DFT (r2SCAN) gives a complex of a N substitutional on O and an Al substitutional on Si in α-quartz SiO2 (space group P3221, #154) (charge 0, C1 symmetry, atom: the defect's N, with 1 Si and 1 Al as neighbours) an ωE (stiffest axis, all other atoms clamped) of 786 1/cm, a second-highest vibrational wavenumber from the single-atom partial Hessian (all other atoms frozen) of 334 1/cm and a lowest vibrational wavenumber from the single-atom partial Hessian (all other atoms frozen) of 285 1/cm.
DFT (r2SCAN) predicts that a complex of substitutional Te and substitutional B in Si-I (charge +1, C3v symmetry, atom: the defect's B, with 3 Si and 1 Te as neighbours) has an ωE (stiffest axis, all other atoms clamped) of 587 1/cm, a second-highest vibrational wavenumber from the single-atom partial Hessian (all other atoms frozen) of 582 1/cm and a lowest vibrational wavenumber from the single-atom partial Hessian (all other atoms frozen) of 394 1/cm.
HSE06 at r²SCAN's lattice predicts that interstitial F in 4H-SiC (space group P63mc, #186) (4H polytype, charge +1, Cs symmetry, atom: the defect's F, with 1 C and 1 Si as neighbours) has an ωE (stiffest axis, all other atoms clamped) of 775 1/cm.
HSE06 at r²SCAN's lattice gives N on O's site next to Ta on Hf's site in monoclinic HfO2 (space group P21/c) (charge 0, at a 4-fold site of O, C1 symmetry, atom: the defect's N, with 1 Ta, 3 Hf and 4 O as neighbours) an ωE (stiffest axis, all other atoms clamped) of 716 1/cm.